First-principles data

When La/P co-substituted Pca2₁ HfO₂ (La on 6.25% of cation sites, P on 6.25% of cation sites) (fully relaxed, single Hf₂₈La₂P₂O₆₄ SQS) is calculated with r²SCAN+rVV10 (remark: the polar phase is strongly distorted), the effective coordination number of lanthanum is 6.7, the average bond length of La is 2.392 Å, the effective coordination number of hafnium is 6.3, the average bond length of Hf is 2.118 Å, the effective coordination number of phosphorus is 4.0 and the average bond length of P is 1.553 Å.